With PBEsol, we obtain for Ag2NiSn (Fm-3m) (at 6 GPa) an average volume per atom of 15.6 Å^3/atom.
With MACE-MPA-0 (machine-learned potential), we obtain for GeSi3O8 (Immm, #71) an average volume per atom of 8.5 Å^3/atom.
With r2SCAN, we obtain for NaLiBi2Hf4O12 (Pm) an average volume per atom of 12.8 Å^3/atom.
With PBEsol, we obtain for Ba2Pt5Pd5 (Cmmm, #65) (under biaxial strain of -2.25% in the (001) plane) an average volume per atom of 18.2 Å^3/atom.